Calculated properties

1. Co2 Sc1 (Fd-3m), NSP calculation: GGA-PBEsol unit-cell parameter a 6.754 Å, calculated density 7.020 g/cm3, mean nearest-neighbor separation 2.525 Å [experiment: Co2 Sc1 (C15 Cu2Mg type, Fd-3m): a = 6.921 Å]
2. Cd5 Mg2 Te7 (R3m): r²SCAN electron band mass 0.12 mₑ
3. 4Hb-TaS2, +1.5% biaxial strain in (0001), no Poisson relaxation: r²SCAN+D3(BJ) N(E) within ~0.4 eV of EF 0.530 states/eV per atom, E_strained − E_unstrained 6.649 meV atom⁻¹, ⟨σ∥⟩ (tension positive) 3.644 GPa
4. C8H2Cl4O4 (C2/m), under an applied pressure of 4.5 GPa: rVV10 mean atomic volume 12 Å³/atom
5. ordered Al0.5Ga0.5TaO4 (Cm): GGA-PBEsol mean atomic volume 12 Å³/atom
6. Ga2Se2S (R3m): vdW-DF-cx (remark: doubtful: the cells may differ in a second way, such as a distortion that only some of them made, so their differences needn't come from the stated change) C13 18.94 GPa, C33 51.35 GPa, C44 11.45 GPa
7. C1 Ga3 N1 P2 Si1 (Pm): MN15 computed smallest valence-to-conduction band gap at the same k-point 3.021 eV
8. C6H18AlCl3N2 (Pnma), +1% uniaxial deformation along [100]: rVV10 computed bandgap 5.7 eV
9. ordered Hf0.25Ti0.75O2 (Cm), +2% isotropic strain within the (001) plane: r²SCAN E_strained − E_unstrained 8.079 meV atom⁻¹, ⟨σ∥⟩ (tension positive) 5.500 GPa
10. AlB2-type HfB2, +3% strain along the [1-100] axis, no transverse cell relaxation: GGA-PBEsol N(E) within ~0.2 eV of EF 0.109 states/eV per atom, E_strained − E_unstrained 15.24 meV atom⁻¹, σ (uniaxial, tension positive) 16.80 GPa
11. Mg1 Sb2 (Cmce): SevenNet-l3i5 (machine-learned potential) (remark: without LO-TO splitting) maximum zone-center phonon frequency (no LO-TO splitting) 228 1/cm
12. fluorite-type AuIn2, +1.5% isotropic strain within the (110) plane: HISS+SOC N(E) within ~0.2 eV of EF 0.283 states/eV per atom, mean Fermi speed 13.20 10⁵ m/s, E_strained − E_unstrained 2.315 meV atom⁻¹, ⟨σ∥⟩ (tension positive) 1.113 GPa